Calculated properties

| formula | symmetry | system | theory | density of electronic states g(E) within roughly 0.4 eV on either side of the Fermi level [states/eV per atom] |
|---|---|---|---|---|
| Sn2PbSiGe4 | Pm | Bi substituting for Sn (next to 4 Ge), 12.5% Bi | BLYP | 0.217 |